DFT results

[DFT-r2SCAN] hexagonal Laves phase MgCo2: ΔEf = 0.0 eV atom⁻¹
[r²SCAN+rVV10] YNi2In (Pmma): ΔEf = -0.5 eV atom⁻¹
[RPBE] YGa2 (P6/mmm), compare: elements: bandgap computed using the RPBE functional = 0.00 eV; vs lab value: band gap = 0 eV (C32, a metal, no gap)
[r²SCAN+rVV10] TlGeS2 (Pnma): ρ = 5.58 g/cm^3, E_hull (compound itself excluded from the hull) = -4 meV atom⁻¹, atomization energy per atom = 3.61 eV atom⁻¹